The point defect Mo_Ta (6-fold site) in Ti3Ta3Al2C4 (P-3m1, trigonal) (site fraction 1/12) was studied in GGA-PBEsol, where its substitution energy E_sub equals 1.08 eV.
Within HSE, the (100) surface of KAgTe (P4/nmm, tetragonal) (14.2 Å slab) is found to have a computed bandgap energy of 1.63 eV.
Within GGA-PBE, the (100) surface of ordered Zr0.5Ti0.5N (C2/m, monoclinic) (6.7 Å slab) is found to have a density of electronic states g(E) within roughly 0.2 eV on either side of the Fermi level of 0.410 states/eV per atom.
Within PET-OMat-S (machine-learned potential), the (001) surface of Pt2Al9 (P21/c) (4.4 Å film) is found to have a surface energy γ of 1.24 J m-2.
Within PBE+D3(BJ), Bi4TeS3Se2 (P2/m) is found to have a cell volume per atom of 27.7 Å³/atom.
Na2ZnGeO4 (C2/m, monoclinic) was studied in GGA-PBE, where its E_form equals -1.59 eV/atom.
Within GGA-PBE, the (010) surface of Ni2AuAg (C2/m, monoclinic) (8.3 Å slab) is found to have a density of electronic states g(E) within roughly 0.2 eV on either side of the Fermi level of 1.131 states/eV per atom, a degree of spin polarisation around E_F of -65.30 % and a maximum spin magnetic moment on a single atom of 0.649 μB.
Within rSCAN, BaSrHf2O6 (Cmcm) (remark: doubtful) is found to have a harmonic average of the effective mass of holes over crystal directions of 2.039 m0.
Within GGA-PBEsol, Fe5Ni2 (C2/m) is found to have a cell volume per atom of 10.9 Å³/atom.
A sheet of α-HgI2 (P42/nmc) (3 layers) was studied in r2SCAN+D4, where its ionization energy equals 6.28 eV.
Within rVV10, an ultrathin sheet of PbCdTe2 (P63mc, hexagonal) (3-layer-thick film) (remark: doubtful) is found to have a work function φ of 3.14 eV.
B1 sodium chloride was studied in PBE+D3 (remark: doubtful: it includes the strain energy of another functional's geometry), where its E_form equals -1.97 eV/atom. As measured, it has a formation enthalpy of -411.15 kJ/mol (298.15 K).
The point defect C_Ge in ordered Sn0.25Si0.25Ge0.5 (P-4m2, tetragonal) (site fraction 1/16) was studied in r²SCAN, where its substitution energy E_sub equals 1.83 eV.
Within GGA-PBEsol, WRu3 (P63/mmc, hexagonal) is found to have a length of lattice vector a of 5.446 Å, a lattice constant c of 4.325 Å, a ρ of 14.56 g/cm3, an average nearest-neighbor distance of 2.673 Å and a shortest nearest-neighbor distance of 2.672 Å.
Mg3CuAg4 (C222) was studied in GGA-PBEsol, where its ρ equals 7.106 g/cm3, its average nearest-neighbor distance equals 2.747 Å, its length of lattice vector a equals 5.549 Å, its unit cell dimension b equals 8.549 Å, its lattice constant c equals 5.595 Å and its average distance d_avg from Cu to the 12 nearest atoms equals 2.857 Å.
Within PBE+D3(BJ), Hf2ZrS2Se4 (Cm, monoclinic) is found to have a length of lattice vector a of 13.55 Å, a unit cell dimension b of 3.688 Å, a lattice constant c of 8.731 Å, a ρ of 6.524 g/cm3, an average nearest-neighbor distance of 2.594 Å and a lattice parameter β (conventional cell) of 105.0 °.